Ta adatom on free-standing O-doped 1H-WS2 monolayer (one upper-face S replaced by O) by RPBE on r²SCAN+rVV10 geometries (remark: not checked against measurements; a trap on the path costs more to leave; from below, a trap on the path costs more to leave) -> barrier to pass through the sheet from where it lands (from above) 3.16 eV, barrier to pass through the sheet from where it lands (from below) 2.05 eV